First-principles data

According to HSE, O interstitial (O_i) near the interface, o-HfO₂(100) on a-SiO₂ (0.1 Å into the orthorhombic HfO2 from interface 1, bonded to 1 Hf + 1 O at charge +1, bonded to 1 Hf + 1 Si at charge -2) (remark: one site in one model; shallow levels aren't counted) has a favoured charge state with the Fermi level at the valence band edge of orthorhombic HfO₂ of 1 e and a stable charge state with the Fermi level at the CBM of orthorhombic HfO₂ of -2 e.